Computed values

a-In–Ga–Zn–O with cation ratio In:Ga:Zn = 5:1:6, O atom (of a hydroxyl; neighbours Zn at 2.02 Å (which has 4 O), Zn at 2.04 Å (5 O), In at 2.42 Å (5 O); H at 0.981 Å; 0.98 Å from the defect) at interstitial H (charge -1; as a hydroxyl; nearest metals Zn at 2.3 Å, Zn at 2.6 Å, In at 2.7 Å, In at 2.9 Å and In at 2.9 Å) by LAK on r2SCAN geometries (remark: such values missed their lab check; a learned potential made the glass; it may ionize in a larger cell; metals trap two of the electrons, and in HSE06 such forms are almost never as stable as charge +1; includes a lasting rearrangement of the glass) → ¹⁷O QCC (C_Q) -5.85 MHz, ηQ 0.33
the reaction Si2H6* → SiH3SiH2* + H* on Si-terminated tetragonal MoSi2(112) precovered with 6.5 Br per nm², 1.24 nm² cell by harmonic transition-state theory on optB88-vdW//rev-vdW-DF2 (remark: the same calculation in rev-vdW-DF2 missed its lab check on clean surfaces' barriers; the surface itself rearranges; the layer has a lower arrangement that the search missed) → log10 kf(200 °C) in s⁻¹ 0.9, log10 kf(300 °C) in s⁻¹ 2.7, log10 kf(400 °C) in s⁻¹ 4.0
NiSi2 (space group Fm-3m), Pt on Ni's site, rich limits set by the pure elements or spontaneous vacancies, ignoring other compounds by optB86b-vdW on r2SCAN geometries (remark: not checked against measurements) → solution energy of Pt under Ni-rich conditions, relative to bulk Pt 0.07 eV, solution energy of Pt under Si-rich conditions, relative to bulk Pt -0.91 eV
amorphous Ga-Zn oxide (Ga:Zn = 1:2), O atom (bonded to 4 Zn; 3.83 Å from the defect) at interstitial H (charge +1; as a hydroxyl; nearest metals Zn at 2.4 Å, Ga at 2.4 Å, Zn at 2.5 Å, Zn at 2.7 Å and Ga at 2.9 Å) by r2SCAN (remark: not checked against measurements; a learned potential made the glass; without the cell's charged background, about 0.2 eV higher per unit of positive charge; with the core hole its sign may differ) → initial-state chemical shift of the O 1s binding energy from its mean in the defect-free film -0.35 eV, O 1s binding energy shift in the initial-state approximation, relative to the same atom without the defect 0.08 eV
adsorbate-free Rh(111), surface Rh atom (bonded to 9 Rh, and to Cl of the adsorbate; 0.2 Å above the adsorbate-free surface's top heavy atom; one of 3 alike) beside intact adsorbed InCl3, surface coverage 1.01 nm⁻² by RPBE ΔSCF on r2SCAN+rVV10 geometries (remark: its lab check passed, but had no case like this; at best metastable, as a reacted form is lower) → binding energy of the Rh 3d5/2 photoemission line (zero at the Fermi level, calibrated using one measured line) 306.97 eV, EB(Rh 3d5/2) − EB(substrate Rh 3d5/2) -0.25 eV
α-In2Se3-type Ga2SSe2 QL, atomic order Se-Ga-S-Ga-Se (bottom first), in a form that is polar, but stacked as AbBaC, on its own relaxed lattice by LDA (remark: not checked against measurements) → energy measured from that of the polar configuration 16.27 meV per 5-atom cell
CoSi2 (space group Fm-3m), cleavage fracture on a (111) plane decorated with Ga_Si substitutional defects, CaF2-type structure, Ga areal density 2.05 nm⁻² or 1 per 4 in-plane primitive cells, neutral supercell, cut between layers spaced 1.53 Å, Si outermost on both faces by r2SCAN+rVV10 on r2SCAN geometries (remark: not checked against measurements) → change in relaxed cleavage energy per gallium atom (energy of segregation from the crystal to the cleaved surface, negative means embrittlement) -0.37 eV, relative change in relaxed W_sep vs. the pure crystal -3.1 %, relaxed work of separation W_sep (both surfaces combined) 3.72 J/m^2
the sublimation 1/2 Al2(NHtBu)2(NMe2)4(s) → AlC8H22N3(g), molecular crystal, space group P21/c, 2 formula units per primitive cell by rev-vdW-DF2 (remark: this method missed its lab check on differences between like compounds; this functional's sublimation energies depend on the pseudopotentials) → enthalpy of sublimation at 298 K 183.4 kJ/mol
reaction Si2Cl6* → 2 SiCl3* on Ni/Si-terminated NiSi(111) precovered with 5.2 Cl per nm², slab cell with a surface area of 1.16 nm² by r2SCAN+rVV10//rev-vdW-DF2 (remark: the same calculation in rev-vdW-DF2 missed its lab check on clean surfaces' barriers; the search may have missed a lower arrangement of the layer; only an estimate, as no saddle converged) → activation barrier relative to the adsorbed reactant 2.77 eV, TS energy vs. gas-phase reactant 2.26 eV
interstitial O2 in a-InGaZnO with In:Ga:Zn = 1:4:1, for EF at the CB minimum and a reservoir of O2 gas, at the edge of a void where it settles at charge 0 as triplet O2, one O having zero metal coordination and its partner attached to In at 2.50 Å by r2SCAN (remark: a learned potential made the glass; not checked against measurements, and a related check on crystals missed; without dispersion; one site in one model) → E_form, charge state 0 1.00 eV, E_form, charge state -1 0.28 eV, E_form, charge state -2 -0.26 eV
bare WC(0001), ending in W, ordered monolayer of the thiol C12H26S (R-SH → RS* + ½ H2, R = dodecyl), 2-molecule cell, 5.47 molecules/nm² by rev-vdW-DF2 → number of gauche torsions along the tails, Ng 0 per cell, average number of bonds anchoring the adsorbate to the surface 3 per molecule, average S–W bond length (molecule–surface) 2.46 Å
ZB GaAs, gallium-on-arsenic antisite next to oxygen replacing arsenic (Ga_As–O_As), ground-state configuration in each charge state by HSE06 → Ω_rel at q = 0 -8.9 Å³, biaxial strain coefficient of the defect formation energy ((001) plane, tensile positive), lowest value over all orientations, charge state 0 24 meV/%, (dE_f/dε_∥)_max over orientations, (001) biaxial strain, tension positive, q = 0 63 meV/%, minimum ∂E_form/∂ε over orientations, uniaxial tension along [110] with lateral relaxation, charge state 0 -37 meV/%, maximum ∂E_form/∂ε over orientations, uniaxial tension along [110] with lateral relaxation, charge state 0 87 meV/%
As dangling bond (back-bonded to two Ga and one Al) near the Al2O3/As-terminated GaAs(001) interface, 1.0 Å into the GaAs from interface 2, the lower As-terminated (001) face of GaAs against Al2O3, total charge 0, reaction: As-H + H2O → As-OH + H2 by HISS (remark: one path at one site in one model; more than one step, with one saddle converged; not checked against measurements) → energy at the top of the reaction barrier, taking the isolated uncharged passivated site plus H2O in vacuum as zero 2.86 eV
hydroxylated α-Al2O3(0001) surface bearing 15.3 bridging OH per nm², reaction O-Si(OEt)3* + H2O → O-Si(OH)(OEt)2* + EtOH (co-reactant's ligand exchange; following O-H* + Si(OEt)4 → O-Si(OEt)3* + EtOH; the grafted Si is bonded to one O of the surface), A_cell = 1.37 nm² by RPBE//r2SCAN+rVV10 (remark: r2SCAN+rVV10 missed its lab check on barriers) → E(TS) − E(adsorbed reactants) 1.90 eV, TS energy relative to isolated reactants 1.74 eV, activation barrier for the reverse reaction, starting from the adsorbed products 1.82 eV
bare zinc-blende ZnS(110), O atom (bonded to H and C; donating an H bond to S) of intact adsorbed acetic acid, coverage 0.82 per nm² by r2SCAN ΔSCF on r2SCAN+rVV10 geometries (remark: not checked against measurements) → binding-energy shift ΔEb of the O 1s photoemission peak, taking O attached to both H and C in gas-phase AcOH as zero -0.72 eV, ΔEIS(O 1s) relative to O bonded to H and C in gaseous AcOH 1.08 eV, ΔE_final O 1s vs. O bonded to H and C in AcOH vapour -1.80 eV
m-HfO2, lanthanum replacing hafnium next to tantalum replacing hafnium (La_Hf–Ta_Hf), charge -1, spin 1/2, about C1 symmetry, nucleus: Hf with 7 O at 2.04 to 2.24 Å, 3.5 Å from the atom with the most spin by HSE06 → net unpaired spin inside the atomic Voronoi polyhedron 0.003 electrons, d-projected spin magnetization within the atom's PAW sphere 0.002 electrons
BN (space group P63mc), WZ, (10-10)[-12-10] shear loading, other σij = 0 by RPBE (remark: not checked against measurements) → γ_eng at τ_peak 22.8 %
first transition state in the aqueous oxidation of the Si-C bond of Si(OH)2F-CH2SiH3 (a cluster model of SiC or SiCO) by peracetic acid, 3 further explicit waters, etchant at 1 mol/L, multistep oxidation; at this point: Si-O forms and H transfer by B3LYP-D4/C-PCM → Si–C distance to the leaving group 1.859 Å, magnitude of the imaginary vibrational frequency 417 cm⁻¹, internuclear distance of the nascent Si–O bond 2.133 Å, angle between the forming bond and the leaving-group bond 83 degrees
zero-bias junction of FE ZrO2(001) (Pca2_1) with O-terminated RuO2(100) on both sides, 8 cation planes thick, rutile RuO2 strained to fit the film, abrupt single-domain model, polarization counted from cubic fluorite, polarized from bottom to top, with one O moved from the film's outermost layer into the electrode at the top interface, one per 80 Å², neutral cell, planes counted from the interface that the polarization points away from by r2SCAN+rVV10 (remark: not checked against measurements; an electrode reconstructed; the film's middle turned into the tetragonal phase) → mean QTAIM charge of the cations in cation plane 7 2.68 e, mean QTAIM charge of the cations in cation plane 8 2.63 e
a-In–Ga–Zn–O with cation ratio In:Ga:Zn = 3:1:2, O atom (bonded to 2 In and 1 Zn; 2.55 Å from the defect) at an O vacancy (charge +2; the missing O was bonded to 2 In and 1 Zn; nearest metals Zn at 2.2 Å, In at 2.3 Å, In at 2.4 Å, Zn at 2.7 Å and In at 3.0 Å) by LAK on r2SCAN geometries (remark: such values missed their lab check; a learned potential made the glass; includes a lasting rearrangement of the glass) → ¹⁷O QCC (C_Q) 4.95 MHz
cation-codoped polar orthorhombic HfO2 containing Y (6.25% of cation sites) and Ta (6.25% of cation sites), +2% biaxially strained (001) film, disorder represented by a single Hf28Y2Ta2O64 SQS, concerted polarization flip, polar and spacer layers exchanging roles by r2SCAN+rVV10 → anion switching displacement relative to the cations (mean) 0.521 Å, effective anion charge averaged over the switching path -1.87 e
adsorbate-free Ru(0001), band of the symmetric Ru-F stretch of F bonded to three Ru (one mode per cell) at the reacting site after the step WF6 → WF5* + F*, 1.0 nm² per periodic cell by PBEsol (remark: such values missed their lab check in r2SCAN+rVV10; the product may have lower forms) → band position (harmonic approximation) 388 cm⁻¹
a-In–Ga–Zn–O with cation ratio In:Ga:Zn = 2:1:3, O atom (bonded to 2 In and 2 Zn; 2.38 Å from the defect) at an O vacancy holding two H (charge 0; as two H on metals; the missing O was bonded to 4 In; nearest metals In at 2.2 Å, In at 2.3 Å, In at 2.4 Å, In at 2.8 Å and Zn at 3.0 Å) by r2SCAN (remark: such values missed their lab check; a learned potential made the glass) → ¹⁷O QCC (C_Q) 2.50 MHz, ηQ 0.55
wurtzite AlN (space group P63mc), Mg on Al's site next to a vacancy of N, charge +1, spin 1/2, about Cs symmetry by HSE06 → spin population summed over all Al atoms 0.57 electrons, spin population summed over all Mg atoms 0.15 electrons, spin population summed over all N atoms 0.27 electrons